First-principles data

With RPBE on r2SCAN geometries, we obtain for the recoil ejection of O from the surface of rearranged form of fluorinated wurtzite ZnO(10-10), with F (velocity given to the O atom at 50° from the outward normal, random unshadowed azimuth, O-Zn bonds to the surface: 3, 1.73 Å beneath the highest atom, 1.34 nm² cell, T = 0 K) (remark: not checked against measurements) a neutral O removal energy at frozen geometry of 5.89 eV.
Calculations on a Pt interstitial (Pt_i) in ordered AlSb0.75As0.25 in P-43m (chemically ordered alloy) with DD-RSH-CAM (remark: a lower state may be missing; spin-orbit coupling matters here, and is left out; less sure for a partly filled d or f shell; a charge may not be stable; this method missed its lab check) yield a transition level ε(+/0) measured from the VBM of 0.10 eV and a transition level ε(+/0) measured down from the CBM of 1.37 eV.
With DFT (r2SCAN), we obtain for an O atom (bonded to 5 Zn; to 4 Zn without the defect; 3.12 Å from the defect) at an O vacancy (charge 0; the missing O was bonded to 1 Ga and 2 Zn; nearest metals Zn at 1.3 Å, Ga at 1.6 Å, Ga at 2.8 Å, Zn at 2.9 Å and Zn at 3.4 Å) in amorphous In-Ga-Zn oxide (In:Ga:Zn = 1:3:6) (remark: not checked against measurements; a learned potential made the glass; with the core hole its sign may differ) an O 1s BE shift (initial state only) vs. mean O BE of the defect-free film of -0.13 eV and an O 1s binding energy shift without final-state effects, relative to the same atom in the absence of the defect of -0.04 eV.
With DFT (r2SCAN), we obtain for a single interstitial Nb atom in a-Ru46W28N26 (atom relaxed after insertion at the largest voids, unweighted mean over sites) (remark: this method missed its lab check; a learned potential made the glass; the glass settled further at some sites; single hops understate the barrier to diffusion) a single-hop diffusion barrier, easiest hop of 1.29 eV.
Calculations on C on O's site in beta-Ga2O3 in C2/m (charge -1, spin 1/2, on the O site with 3 Ga at a mean 1.87 Å, about Cs symmetry) with hybrid DFT (HSE06) yield a total spin population on the C atoms of 0.81 electrons, a total spin population on the Ga atoms of 0.04 electrons and a total spin population on the O atoms of 0.15 electrons.
Calculations on Pt incorporated on the Al sublattice (Pt_Al) in ordered Ga0.875Al0.125As in F-43m (chemically ordered alloy) with r2SCAN with HSE06 band edges (remark: a further charge may be stable) yield a highest stable defect charge state of 1 e.
With hybrid DFT (HSE06), we obtain for a Ta interstitial (Ta_i) in α-alumina (charge -1, spin 1, about C1 symmetry, nucleus: Al with 4 O at 1.81 to 1.91 Å, 2.34 Å from the atom with the most spin) (remark: this charge is never the stable one; the ground state is unsure; the isotropic part lacks core polarization) an isotropic hyperfine parameter a for ²⁷Al of -31.7 MHz and a b(²⁷Al) = (A_∥ − A_iso)/2 of -1.21 MHz.
With RPBE//rev-vdW-DF2, we obtain for SiHCl3* scission to SiHCl2* + Cl* on Si-terminated ZrSi2 (021) (axis convention c < a < b) (remark: not checked against measurements) a Δ_rE for separately adsorbed species of -1.22 eV.